Computed values

Within hybrid DFT (HSE06), a CFeGe₂MnSc₂(010) slab in No. 8 (5.5 Å film) is found to have a D(E) averaged from about 0.2 eV below to about 0.2 eV above EF of 0.342 states/eV per atom, a spin polarization near the Fermi level of 36.72 % and a maximum spin magnetic moment on a single atom of 3.000 μB.